First-principles data

Compound & Space group & Functional & Remark & Energy of mixing from ScZnSn and ScCdSn in the P63/mmc structure [meV/atom] \\
\hline
Sc2ZnCdSn2 & Amm2 & rev-vdW-DF2 & doubtful: it includes the strain energy of another functional's geometry & 16.45 \\
Sc4Zn3CdSn4 & Imm2 & DFT (r2SCAN) & doubtful: the cell and its end members may not have kept one structure & 9.309 \\